{"formula": "Ag2HgBr4", "sg": "I-42m, No. 121", "xc": "PBEsol", "hole mass (harmonic mean over directions) [m_e]": 0.611, "shear modulus (Hill average) [GPa]": 3.66, "Young's modulus (Hill average) [GPa]": 9.85, "elastic constant C11 [GPa]": 12.46, "elastic constant C12 [GPa]": 8.40}
{"formula": "Sn2GeSi", "sg": "Pm, No. 6", "case": "point defect Al(Sn) (site 4 of 6), 1 in every 12 substituted", "xc": "r2SCAN", "density of states within about 0.4 eV of the Fermi level [states/eV per atom]": 0.132}
{"formula": "ZrCoPt2", "sg": "I4/mmm, No. 139", "case": "(100) facet, 3.9 Å thick film", "xc": "HSE06", "density of states within about 0.2 eV of the Fermi level [states/eV per atom]": 0.450, "largest spin moment on one atom [μB]": 2.488}
{"formula": "CsMoTeO6", "sg": "P312, No. 149", "case": "(11-20) facet, 10.7 Å thick film", "xc": "PBEsol", "electron affinity [eV]": 4.7}